Simulation summary

Q: What does r2SCAN give for Cl substituting for Ru at the Σ9 (221)[1-10] symmetric tilt grain boundary in CsCl-type RuAl (substituting on the most compressed Ru site, one solute atom per 0.80 nm²) (remark: not checked against measurements; the solute relaxes over 1 Å off that site)?
A: The energy of the segregated solute minus that of the solute on a substitutional site in bulk RuAl is -1.05 eV.

Q: What does r2SCAN with HSE06 band edges give for Ru$_\text{i}$ in zinc blende ZnSe (F$\bar{4}$3m, No. 216) (remark: a lower state may be missing; such peaks were too low in GaN)?
A: The PL band maximum ħω_max for radiative capture of a VBM hole in charge state 0 is 1.07 eV.

Task: estimate the rev-vdW-DF2//r2SCAN+rVV10 result for the etch step *RuO3 + *O → RuO4(g) (the Ru is an adatom, and takes O from the terrace) on (0001) surface of ruthenium carrying 1.0 O per nm² on the terrace (1.01 nm² supercell) (remark: not checked against measurements; a higher saddle may lie on the way; the saddle may be that of another motion).
Answer: barrier height 0.82 eV and overall activation energy with desorption included, taken as the largest climb from any state to a later one 5.43 eV

Q: What does LDA give for wurtzite GaN with Ca on 16.7% of the cation sites and Zr on 16.7% of the cation sites (stress-free, one quasi-random Ga32Ca8Zr8N48 cell, single domain) (remark: not checked against measurements)?
A: The piezoelectric stress constant e33 is 1.62 C/m2, the piezoelectric stress constant e31 is -0.64 C/m2, the piezoelectric stress constant e15 is -0.33 C/m2 and the substrate-clamped piezoelectric coefficient (e$_{31}$,f) is -1.53 C/m2.

Task: estimate the ωB97M-V//PBE0-D3(BJ) result for the gas-phase reaction Mo(CH2CHCH2)Cp(CO)2 → MoCp(CO)2 + CH2CHCH2 (remark: not checked against measurements; a ground state's spin is unsure).
Answer: enthalpy change for the reaction at 298 K 331.7 kJ/mol

Task: estimate the PBEsol result for the (7 -1 1) surface of Ir (Fm-3m) (unreconstructed, vicinal to (100)) (remark: not checked against measurements).
Answer: work function 5.52 eV

Task: estimate the HSE06-D3(BJ)//r2SCAN+rVV10 result for the etch step (*N)2ZrF2 + HCl(g) → (*N)ZrClF2 + *NH (HCl breaking the Zr-N back bond; once the site has reacted with 1 HF; Zr in place of the reacting Si atom; the site also has a dative bond to *NH; the site also has a dative bond to *NH2) on (0001) face of beta-Si$_3$N$_4$ carrying 6.0 NH$_2$ and 6.0 NH groups per square nanometer (cell area 1.50 nm²) (remark: not checked against measurements; other bonds change too).
Answer: E(product) − E(separated reactants) at the best site found -1.22 eV

Task: estimate the HISS result for P$_\text{O}$ in MgO (Fm$\bar{3}$m, No. 225) (total spin moment of 2 μB in the +1 charge state and 1 μB in the 0 charge state).
Answer: offset ΔQ of the potential energy curve minima for charge states +1 and 0 1.53 amu^½ Å and largest shift in atomic position between the relaxed +1 and 0 charge states 0.13 Å

Task: estimate the PBEsol result for the P21/c monoclinic phase of HfO$_2$ with Al dopants on 6.25% of cation sites and Ta co-dopants on 6.25% (Hf$_{28}$Al$_2$Ta$_2$O$_{64}$ SQS supercell, one configuration, matched to the polar phase's (001) plane at 0% biaxial strain, own lowest-energy orientation) (remark: not checked against measurements).
Answer: mean static dielectric constant at fixed strain 19.2, static ε$_{zz}$ at fixed strain, z along the film normal, the long axis along z and the twofold axis normal to z 16.0, one third of the trace of the optical dielectric tensor 4.99, smallest principal value of ε$_r$^S (static) 15.7, middle eigenvalue of the static dielectric tensor at fixed strain 20.9 and maximum principal static dielectric constant, strain-clamped 20.9

Task: estimate the r2SCAN + SOC result for YCo$_2$B$_2$ (I4/mmm, No. 139) (r²SCAN geometry).
Answer: a-axis ρ₀λ figure of merit in the constant-mean-free-path approximation 18.2 ×10⁻¹⁶ Ω m², ρ₀λ product along c (constant mean free path approximation) 10.1 ×10⁻¹⁶ Ω m² and resistivity-mean free path product ρλ in the constant-λ approximation (from the orientationally averaged conductivity) 14.4 ×10⁻¹⁶ Ω m²

Task: estimate the HSE06 on r2SCAN geometries result for an H atom (neighbours Zn at 1.60 Å (which has 3 O), In at 1.96 Å (4 O); nearest O at 2.56 and 2.58 Å) at interstitial H (charge -1; as H on metal; nearest metals Zn at 1.6 Å, In at 2.0 Å, Zn at 2.5 Å, Zn at 2.5 Å and Ga at 3.0 Å) in amorphous-phase InGaZnO$_4$ (remark: such values missed their lab check, which had only other elements; a learned potential made the glass; usually not the lowest form at this charge).
Answer: ²H quadrupole coupling constant C_Q 0.055 MHz and electric field gradient asymmetry parameter 0.64

Q: What does ωB97M-V//ωB97X-D3(BJ) give for gaseous WO2Me (name: methyldioxotungsten)?
A: The cation relaxation energy (E$_{relaxed}$ − E$_{neutral}$ geometry) is -0.50 eV and the anion relaxation energy (E$_{relaxed}$ − E$_{neutral}$ geometry) is -0.22 eV.

Q: What does r2SCAN give for La$_2$B$_3$Cl (P$\bar{6}$m2, No. 187) (r²SCAN geometry)?
A: The average Fermi velocity is 2.44 ×10⁵ m/s.

Task: estimate the HSE06 on r2SCAN+rVV10 geometries result for polar orthorhombic (Pca21) HfO$_2$ with Ce on 25% of the cation sites (cell relaxed to zero stress, single Hf$_{24}$Ce$_8$O$_{64}$ SQS, all units switched together via the tetragonal structure) (remark: not checked against measurements; the tetragonal structure is distorted).
Answer: ferroelectric switching barrier 25.4 meV per formula unit

Q: What does HSE06 give for In$_\text{i}$ in zinc blende InP (F$\bar{4}$3m, No. 216) (spin-1/2 center with charge +2 and near-T$_d$ symmetry)?
A: The combined contribution of all indium atoms to the net spin magnetisation is 0.57 electrons and the combined contribution of all phosphorus atoms to the net spin magnetisation is 0.43 electrons.

Task: estimate the harmonic transition-state theory on optB88-vdW//rev-vdW-DF2 result for *CH$_2$C(O)CHNCH$_2$O → *CH$_2$C(O)CHNCHO + *H over Cu(111) (remark: the same calculation in rev-vdW-DF2 missed its lab check on barriers).
Answer: base-10 logarithm of the forward reaction rate constant in s⁻¹ at 200 °C 3.2, base-10 logarithm of the forward reaction rate constant in s⁻¹ at 300 °C 4.8, base-10 logarithm of the forward reaction rate constant in s⁻¹ at 400 °C 6.0 and log10 k$_b$ (s⁻¹ per site, unit coverages) at 300 °C 4.3

Q: What does r2SCAN ΔSCF on r2SCAN+rVV10 geometries give for an N atom (in C6H18N3Si; bonded to 2 C and Si; N-C 1.45 Å, N-Si 1.72 Å) of reacted SiH(NMe2)3 (split into C6H18N3Si (on Si) and H (on Ni)) on clean (010) face of orthorhombic NiSi (Pnma, shortest axis b) (adsorbate coverage of 0.89 per nm²) (remark: its lab check passed, but had no case like this; the thin slab distorts; the surface is metastable, as it has a lower form; other products may be lower; the hole is probably overscreened in this small cell)?
A: The N 1s binding energy (referenced to the Fermi level, calibrated to one measured line) is 399.22 eV.

Task: estimate the ωB97M-V//ωB97X-D3(BJ) result for gaseous WI2⁻ (anion of: tungsten diiodide).
Answer: spin multiplicity of the ground state 6

Q: What does LDA give for wurtzite AlN alloyed with Be and Ge at 4.17% and 4.17% of the cation sites, respectively (fully relaxed, single Al$_{44}$Be$_2$Ge$_2$N$_{48}$ SQS) (remark: the same calculation in r2SCAN+rVV10 missed its lab check)?
A: The electromechanical coupling coefficient k_t² is 7.3 %.

Task: estimate the rev-vdW-DF2 result for the reaction Mo(CH2CHCH2)Cp(CO)2* + O* → MoCp(CO)2* + CH2CH(CH2)O* on Mo(110) (remark: this method puts whole depositions too far uphill).
Answer: reaction energy relative to isolated adsorbed species, without coadsorbate interactions 0.59 eV

Task: estimate the r2SCAN-D4//ωB97X-D3(BJ) result for the H⁻ + As(O)H⁺ (rearranged) ion-pair channel of gas-phase As(O)H$_2$ under electron impact (remark: not checked against measurements).
Answer: thermochemical threshold at 0 K 9.42 eV

Task: estimate the r2SCAN+rVV10 result for yttrium-doped tetragonal ZrO$_2$ (space group P42/nmc) with Y on 6.25% of its cation sites and compensating vacancies on 1.56% of its O sites (fully relaxed, single Zr$_{30}$Y$_2$O$_{63}$ SQS) (remark: this method missed its lab check).
Answer: mean static dielectric constant at fixed strain 40.9, smallest principal value of ε$_r$^S (static) 20.8, middle eigenvalue of the static dielectric tensor at fixed strain 50.4 and maximum principal static dielectric constant, strain-clamped 51.4

Task: estimate the PBEsol result for the band of the antisymmetric Al-F stretch of F bonded to two Al (mixed with the skeletal bend at Al bonded to three F and three O; the higher in wavenumber of 2 such; one mode per cell) on fluorinated α-Al2O3(0001), with 15.3 bridging F per nm² (1.4 nm² cell).
Answer: mean bond length ⟨r⟩ of the stretching bonds 1.813 Å

Q: What does optB88-vdW//r2SCAN+rVV10 give for H2 adsorbed on AlN(0001) with θ(NH$_2$) = 0.75 and θ(NH$_3$) = 0.25 on top-layer Al, holding the chemisorbed fragment from N-H* + MoF$_6$ → N-MoF$_5$* + HF (surface cell area 1.00 nm²) (remark: not checked against measurements; the polar slab has an unscreened field; the precursor's own reaction is doubtful; the reference surface relaxed to a lower form)?
A: The energy of molecular adsorption, with negative values meaning bound is -0.11 eV.